r2SCAN with spin–orbit coupling run on trigonal chromium nickel antimonide Cr₃NiSb₄ [P3̄m1, No. 164] finished: magneto-crystalline anisotropy energy density K_MCA = 0.45 MJ/m³, magneto-crystalline anisotropy energy E_MCA = 0.11 meV per magnetic atom, magnetic anisotropy field HK = 3.6 T, magnetic hardness parameter κ = 2.38, upper limit of the energy product = 20 kJ/m³
r2SCAN with spin–orbit coupling run on tetragonal Ti-Nb-V compound TiNbV [P4/nmm, No. 129] finished: magneto-crystalline anisotropy energy density K_MCA = -0.090 MJ/m³, magneto-crystalline anisotropy energy E_MCA = -0.028 meV per magnetic atom
r2SCAN with spin–orbit coupling run on ScMnFe [Imma] finished: magneto-crystalline anisotropy energy density K_MCA = 0.25 MJ/m³, magneto-crystalline anisotropy energy E_MCA = 0.037 meV per magnetic atom
r2SCAN with spin–orbit coupling run on La2CoPt3As4 [P-4m2] finished: magneto-crystalline anisotropy energy density K_MCA = -0.051 MJ/m³, magneto-crystalline anisotropy energy E_MCA = -0.061 meV per magnetic atom
r2SCAN with spin–orbit coupling run on VNi6Pt [P-6m2] finished: magneto-crystalline anisotropy energy density K_MCA = -3.25 MJ/m³, magneto-crystalline anisotropy energy E_MCA = -1.8 meV per magnetic atom
r2SCAN with spin–orbit coupling run on tetragonal Ti-V-Fe compound Ti₄VFe₃ [P4/mmm, No. 123] finished: magneto-crystalline anisotropy energy density K_MCA = 0.030 MJ/m³, magneto-crystalline anisotropy energy E_MCA = 0.020 meV per magnetic atom
r2SCAN with spin–orbit coupling run on trigonal Fe-Au-Sn compound FeAuSn₂ [P3̄m1, No. 164] finished: magneto-crystalline anisotropy energy density K_MCA = 0.14 MJ/m³, magneto-crystalline anisotropy energy E_MCA = 0.071 meV per magnetic atom
r2SCAN with spin–orbit coupling run on tetragonal Mn-Rh-Ir compound MnRh₆Ir [P4/mmm, No. 123] finished: magneto-crystalline anisotropy energy density K_MCA = 0.96 MJ/m³, magneto-crystalline anisotropy energy E_MCA = 0.66 meV per magnetic atom
r2SCAN with spin–orbit coupling run on Co3Ni2 [R-3m] finished: magneto-crystalline anisotropy energy density K_MCA = 0.44 MJ/m³, magneto-crystalline anisotropy energy E_MCA = 0.029 meV per magnetic atom, magnetic anisotropy field HK = 0.72 T, magnetic hardness parameter κ = 0.49, upper limit of the energy product = 461 kJ/m³
r2SCAN with spin–orbit coupling run on TaNi8 [I4/mmm] finished: magneto-crystalline anisotropy energy density K_MCA = 0.056 MJ/m³, magneto-crystalline anisotropy energy E_MCA = 0.0044 meV per magnetic atom
r2SCAN with spin–orbit coupling run on rhombohedral Y-Co-Ni compound Y₂CoNi₃ [R3̄m, No. 166] finished: magneto-crystalline anisotropy energy density K_MCA = 0.38 MJ/m³, magneto-crystalline anisotropy energy E_MCA = 0.22 meV per magnetic atom
r2SCAN with spin–orbit coupling run on orthorhombic sodium manganese arsenide Na₃MnAs₂ [Ibam, No. 72] finished: magneto-crystalline anisotropy energy density K_MCA = 1.03 MJ/m³, magneto-crystalline anisotropy energy E_MCA = 0.92 meV per magnetic atom, magnetic anisotropy field HK = 8.0 T, magnetic hardness parameter κ = 3.50, upper limit of the energy product = 21 kJ/m³